Computed values

Crystal, Space group, Case, Theory, N(E) within ~0.4 eV of EF [states/eV per atom]
AlCoCuNi, No. 216, -, DFT (LDA), 0.948
Ba₂Ga₄MgZn₃, No. 115, "Baᵢ[0], supercell of 30 atoms", DFT-HSE06, 0.361